InTi₈(001) surface [No. 139], t_film = 5.9 Å
functional: PET-MAD-S 1.6 (machine-learned potential)
γ_surf: 1.93 J m-2

La₅As₄Bi(110) surface [No. 139], t_film = 6.2 Å
functional: rev-vdW-DF2
remark: doubtful: it includes the strain energy of another functional's geometry
γ_surf: 0.68 J m-2

PdRh₂Ru(112̄0) surface [No. 166], t_film = 4.0 Å
functional: r²SCAN+SOC
γ_surf: 2.47 J m-2

ordered HgSe₀.₆Te₀.₄(100) surface [No. 44], t_film = 8.9 Å
functional: PBEsol
remark: doubtful: the cells may differ in a second way, such as a distortion that only some of them made, so their differences needn't come from the stated change
γ_surf: 0.17 J m-2